First-principles data

Crystal, Theory, Remark, VFE of Al [eV], Self-interstitial formation energy E_f^SIA of Al [eV]
Al self-diffusion along the Σ11 (113)[1-10] symmetric tilt grain boundary in fcc Al, r²SCAN, this method missed its lab check, 0.66, 1.96